DFT results

monoclinic cesium strontium magnesium sulfide (Cs₂SrMg₂S₄) [C2/m], under biaxial strain of -1.6% in the (001) plane
functional: r²SCAN
softest optical mode frequency at q = 0 (negative if unstable): 40.67 cm^-1

trigonal lead lanthanum sulfide (Pb₂LaS₃) [P3̄m1]
functional: PBEsol
mean atomic volume: 26 Å^3/atom